{"formula": "cadmium metatitanate", "sg": "Cmc21, no. 36", "xc": "r2SCAN meta-GGA", "mass density [g/cm³]": 6.003, "nearest-neighbor distance averaged over all atoms [Å]": 2.003, "unit-cell edge length a [Å]": 3.053, "lattice constant b [Å]": 14.28, "lattice constant c [Å]": 5.286, "average Cd-site bond length (4 nearest neighbors) [Å]": 2.243, "experimental value": "CdTiO3 (orthorhombic, Pnma): density = 6.5 g/cm³ (298 K)"}
{"formula": "AsNi5Si", "sg": "P4/mmm, no. 123", "xc": "SevenNet-l3i5 (machine-learned potential)", "lowest zone-center optical phonon frequency (negative if imaginary) [cm-1]": 121.6}